Calculated properties

Task: estimate the PBE result for ordered Ga0.6Al0.4Sb in No. 160 (at 1.5 GPa).
Answer: relative volume change -2.965 %

Q: What does PBEsol give for Zn3InAlO6 in No. 160 (at 6 GPa)?
A: The relative volume change is -3.819 %.

Q: What does PBE give for YTaO4 in No. 115 (at 9 GPa)?
A: The relative volume change is -4.751 %.

Q: What does rev-vdW-DF2 give for AuTlAsCl in P3m1 (at 1 GPa)?
A: The relative volume change is -4.216 %.

Q: What does PBEsol give for ordered Hf0.5Zr0.5Se2 in No. 115 (at 3 GPa)?
A: The relative volume change is -3.140 %.

Task: estimate the r²SCAN result for CsNaPdI2Br4 in No. 119 (at 6 GPa).
Answer: relative volume change -19.12 %

Task: estimate the PBE result for TaSbO5 in No. 107 (at 4.5 GPa).
Answer: relative volume change -3.686 %

Q: What does PBE give for α-LiAlO2 in R-3m (at 6 GPa)?
A: The relative volume change is -3.947 %.

Task: estimate the PBE result for CdMnO2 in No. 166 (at 15 GPa).
Answer: relative volume change -8.312 %

Task: estimate the PBEsol result for GaB2N2P in No. 156 (at 12 GPa).
Answer: relative volume change -5.067 %

Q: What does r²SCAN give for Ag2CuSn in No. 187 (at 4 GPa)?
A: The relative volume change is -4.080 %.

Q: What does PBE give for Gd2MnAlO6 in No. 148 (at 8 GPa)?
A: The relative volume change is -4.081 %.